First-principles data

r²SCAN gives rhombohedral HgIn$_4$P$_4$S [R3m] a bulk modulus of 66 GPa. r²SCAN predicts that hexagonal Cu$_7$Ge [P$\bar{6}$m2] has a bulk modulus of 155 GPa. r²SCAN gives hexagonal Co$_2$Hf$_3$Zn$_3$ [P$\bar{6}$2m] a bulk modulus of 127 GPa. r²SCAN+U predicts that rhombohedral C$_{16}$CaCo$_{15}$O$_{48}$ [R$\bar{3}$] has a bulk modulus of 129 GPa. PBEsol gives cubic GaLi$_2$Rh [F$\bar{4}$3m] a bulk modulus of 91 GPa. r²SCAN+U gives Li4MnW3O12 [P1] a bulk modulus of 113 GPa. r²SCAN+rVV10 predicts that orthorhombic TlVO$_3$ (thallium metavanadate) [Pbcm] has a bulk modulus of 41 GPa. r²SCAN predicts that monoclinic Cu$_3$Mn$_3$O$_8$ [C2/m] has a bulk modulus of 170 GPa.